First-principles data

Cd$_4$SSe$_2$Te (Pm), +1% equibiaxial strain in (001); DFT (r2SCAN); volume per atom 29.8 Å³/atom
NbLi$_2$AsO$_6$ (R3), uniaxial strain ε = +3% along [0001]; DFT (PBEsol); volume per atom 10.6 Å³/atom